LiMnSi₂O₆ (space group P1̄), double counting: following, kelvin: 600
functional: r2SCAN+DMFT at 600 K, paramagnetic
paramagnet's gap by DMFT: 2.1 eV
paramagnet's largest lasting local moment along one axis by DMFT: 3.89 μB
largest instantaneous local moment along one axis by DMFT: 3.96 μB

In₂AsSe (space group P4/mmm)
functional: DFT (r2SCAN)
bulk modulus: 67 GPa

Ba₈InRh₇F₄₀ (space group P1̄), (101̄)-oriented surface
functional: DFT (r2SCAN)
remark: perhaps lowered by a distortion
surface energy: 0.8 J/m2

V12Al3C8 (space group P63/mcm), interstitial O
functional: DFT (r2SCAN)
binding energy of one added O atom: 3.32 eV
volume that one added O atom takes up: 4.6 Å³
change of the cell's net moment with one O atom added: 0.00 μB

Mg₂SnGeN₄ (space group Pmn2₁), (120)-oriented surface
functional: DFT (r2SCAN)
surface energy: 1.7 J/m2

BaIrAs (space group P2₁3)
functional: DFT (r2SCAN)
surface energy of the lowest termination of the easiest face: 0.67 J/m²

Lu₂Ni₂Hg (space group Cmmm), (010)-oriented surface
functional: RPBE
adsorption energy of H by RPBE: -0.682 eV
adsorption energy of CO by RPBE: -1.46 eV
adsorption energy of H less that of CO by RPBE: 0.78 eV

La₅RuTe₄ (space group I4/m)
functional: r2SCAN+rVV10
calculated band gap: 0.0 eV